Simulation summary

[DFT-PBEsol] beta-Ga2O3, ε_biax = -1.5% in the (010) plane: lowest optical-branch frequency at the BZ center (negative for an imaginary mode) = 104.6 cm⁻¹, mean phonon thermal conductivity κ_ph at a temperature of 300 K = 17.27 W/m-K, average κ_L at 300 K (isotopically pure) = 17.45 W/m-K [expt.: unstrained Ga2O3 (β, C2/m): thermal conductivity 21 W/(m K)]
[DFT-PBEsol] RaCd2Bi2 in P-3m1: lowest optical-branch frequency at the BZ center (negative for an imaginary mode) = 27.76 cm⁻¹
[r²SCAN+D3(BJ)] CdSnO3 in P2_1/m, -1.5% [010] uniaxial strain: lowest optical-branch frequency at the BZ center (negative for an imaginary mode) = 55.53 cm⁻¹, orientationally averaged electronic relative permittivity ε_r,∞ = 3.965, mean long-wavelength refractive index = 1.991
[DFT-PBEsol] Pb6SSe5 in C2/m, +1% biaxial strain in the (100) plane, other dimensions held: lowest optical-branch frequency at the BZ center (negative for an imaginary mode) = 26.90 cm⁻¹